Crystal & Space group & System & Theory & Relative change in the (0001) interplanar spacing [%] \\
\hline
NbMoS$_4$ & #187 & ε$_{biax}$ = +1.5% in the (0001) plane & PBE+D3(BJ) & -0.328 \\